Within PET-OMat-S (machine-learned potential), orthorhombic Co₄HfZrSi₄ in Cmmm, #65 (+4.5% [001]/[100] shear strain) is found to have a strain energy per atom of 6.779 meV per atom and a tangential stress of 3.558 GPa.
tetragonal Li₄Fe₄As₃Bi in P4mm, #99 (uniaxially strained by -1.6% along [001]) was studied in MACE-MPA-0 (machine-learned potential), where its strain energy per atom equals 1.024 meV per atom and its uniaxial stress σ (positive in tension) equals -1.289 GPa.
orthorhombic Nb₄CN₃ in Imm2, #44 (uniaxially strained by +3.6% along [010], zero transverse strain) was studied in MACE-MPA-0 (machine-learned potential), where its strain energy per atom equals 27.55 meV per atom and its uniaxial stress σ (positive in tension) equals 21.28 GPa.
monoclinic Li₆NbAsO₈ in P2, #3 (uniaxially strained by +1% along [010]) was studied in vdW-DF-C09, where its strain energy per atom equals 0.416 meV per atom and its uniaxial stress σ (positive in tension) equals 1.447 GPa.
Within GGA-PBE, vacancy-ordered double perovskite Cs₂HfI₆ (biaxial ε∥ = +2%, (110) plane) is found to have a strain energy per atom of 1.547 meV per atom and a mean in-plane normal stress in the tension-positive convention of 0.249 GPa.
BN in F-43m (-2% biaxial strain in the (001) plane) was studied in GFN1-xTB (tight binding), where its strain energy per atom equals 12.91 meV per atom and its mean in-plane normal stress in the tension-positive convention equals -18.08 GPa.
Within revPBE+D3(BJ), cubic LaAlO3 in Pm-3m (-2% biaxial strain in the (001) plane) is found to have a strain energy per atom of 11.11 meV per atom and a mean in-plane normal stress in the tension-positive convention of -8.572 GPa.
Within GGA-PBE, tetragonal TaAl in P4/mmm, #123 (uniaxially strained by +2% along [001], zero transverse strain) is found to have a strain energy per atom of 4.758 meV per atom and a uniaxial stress σ (positive in tension) of 4.556 GPa.
Within r²SCAN, Ba2ZrTiO6 in Fm-3m (-1% uniaxial strain along [111]) is found to have a strain energy per atom of 1.290 meV per atom and a uniaxial stress σ (positive in tension) of -2.729 GPa.
InGaAl2O6 in Cm (-0.75% biaxial strain in the (010) plane) was studied in MACE-MPA-0 (machine-learned potential), where its strain energy per atom equals 1.231 meV per atom and its mean in-plane normal stress in the tension-positive convention equals -2.389 GPa.
Within GGA-PBEsol, trigonal B₃As₂Sb in P3m1, #156 (uniaxially strained by -1.6% along [0001]) is found to have a strain energy per atom of 3.657 meV per atom and a uniaxial stress σ (positive in tension) of -4.841 GPa.
orthorhombic InGaN₂ in Pmc2₁, #26 (uniaxially strained by -0.75% along [010]) was studied in GFN1-xTB (tight binding), where its strain energy per atom equals 0.276 meV per atom and its uniaxial stress σ (positive in tension) equals -0.780 GPa.
wurtzite GaN in P63mc (+4.5% biaxial strain in the (0001) plane, other dimensions held) was studied in GGA-PBE, where its strain energy per atom equals 56.93 meV per atom and its mean in-plane normal stress in the tension-positive convention equals 15.62 GPa.
monoclinic V₃CrO₈ in C2/m, #12 (biaxial ε∥ = +3%, (100) plane) was studied in PET-OMat-S (machine-learned potential), where its strain energy per atom equals 13.73 meV per atom and its mean in-plane normal stress in the tension-positive convention equals 7.550 GPa.
Within GGA-PBEsol, Zr2PbSiO8 in I-4m2 (+0.8% uniaxial strain along [001]) is found to have a strain energy per atom of 0.750 meV per atom and a uniaxial stress σ (positive in tension) of 2.456 GPa.
tetragonal InBi in P4/nmm, #129 (biaxial ε∥ = +0.5%, (001) plane) was studied in PET-OMAD-S (machine-learned potential), where its strain energy per atom equals 0.216 meV per atom and its mean in-plane normal stress in the tension-positive convention equals 0.247 GPa.
orthorhombic HfTa₂ZrSi₄ in Pmm2, #25 (biaxial ε∥ = +2%, (001) plane) was studied in SevenNet-l3i5 (machine-learned potential) (remark: doubtful: it relaxed to a cell whose proportions differ from the given one's by over 8%), where its strain energy per atom equals 6.996 meV per atom and its mean in-plane normal stress in the tension-positive convention equals 3.193 GPa.
SrCdZnAs2 in P3m1 (+2% biaxial strain in the (0001) plane) was studied in r2SCAN+D4, where its strain energy per atom equals 6.793 meV per atom and its mean in-plane normal stress in the tension-positive convention equals 2.190 GPa.
Within MACE-MPA-0 (machine-learned potential), B20 MnSi (biaxial ε∥ = +0.5%, (001) plane) is found to have a strain energy per atom of 0.697 meV per atom and a mean in-plane normal stress in the tension-positive convention of 1.882 GPa.
monoclinic AlGaHfMoO₈ in Cm, #8 (biaxial ε∥ = -1.2%, (010) plane) was studied in GGA-PBEsol, where its strain energy per atom equals 4.086 meV per atom and its mean in-plane normal stress in the tension-positive convention equals -4.247 GPa.
Within rigid-ion Morse (force field), rhombohedral MgZnGe₂O₆ in R3, #146 (biaxial ε∥ = +3%, (0001) plane) is found to have a strain energy per atom of 25.02 meV per atom and a mean in-plane normal stress in the tension-positive convention of 13.05 GPa.
trigonal AlBN₂ in P3m1, #156 (biaxial ε∥ = -3.6%, (0001) plane) was studied in PW91 (remark: doubtful: it includes the strain energy of another functional's geometry), where its strain energy per atom equals 39.77 meV per atom.
rhombohedral Pb₄S₃Se in R-3m, #166 (biaxial ε∥ = -4.5%, (0001) plane) was studied in MACE-MPA-0 (machine-learned potential), where its strain energy per atom equals 23.89 meV per atom and its mean in-plane normal stress in the tension-positive convention equals -3.087 GPa.
orthorhombic HfZrO₄ in Pmmn, #59 (biaxial ε∥ = +1%, (001) plane) was studied in GGA-PBEsol, where its strain energy per atom equals 3.691 meV per atom and its mean in-plane normal stress in the tension-positive convention equals 5.735 GPa.
monoclinic YScTa₂O₈ in C2, #5 (+6.75% [100]/[010] shear strain) was studied in LDA, where its strain energy per atom equals 10.87 meV per atom and its tangential stress equals 4.580 GPa.
trigonal CrCuSeTe in P3m1, #156 (uniaxially strained by +1.6% along [0001], zero transverse strain) was studied in MACE-MPA-0 (machine-learned potential), where its strain energy per atom equals 1.368 meV per atom and its uniaxial stress σ (positive in tension) equals 1.317 GPa.
Within PET-MAD-S 1.6 (machine-learned potential), tetragonal RbCu₄Te₃ in P4/mmm, #123 (biaxial ε∥ = +3%, (001) plane) is found to have a strain energy per atom of 5.469 meV per atom and a mean in-plane normal stress in the tension-positive convention of 1.177 GPa.
orthorhombic CaMgAsI in Pmm2, #25 (under biaxial strain of +3% in the (001) plane, other dimensions fixed) was studied in PET-OMat-S+D3(BJ) (machine-learned potential), where its strain energy per atom equals 11.24 meV per atom and its mean in-plane normal stress in the tension-positive convention equals 1.599 GPa.
TiV4Si3 in I4/mcm (-2.4% biaxial strain in the (001) plane) was studied in GGA-PBE, where its strain energy per atom equals 20.77 meV per atom and its mean in-plane normal stress in the tension-positive convention equals -10.07 GPa.
Within PET-MAD-S 1.6 (machine-learned potential), AlBAs2 in R3m (+3.6% uniaxial strain along [1-100], other dimensions held) is found to have a strain energy per atom of 11.38 meV per atom and a uniaxial stress σ (positive in tension) of 5.326 GPa.
Within PET-OMat-S (machine-learned potential), CdZnS2 in R3m (-1.5% biaxial strain in the (10-10) plane, other dimensions held) is found to have a strain energy per atom of 4.727 meV per atom and a mean in-plane normal stress in the tension-positive convention of -2.250 GPa.
Within GGA-PBE, GeSi2O6 in C222 (+2.4% biaxial strain in the (001) plane, other dimensions held) is found to have a strain energy per atom of 12.27 meV per atom and a mean in-plane normal stress in the tension-positive convention of 5.342 GPa.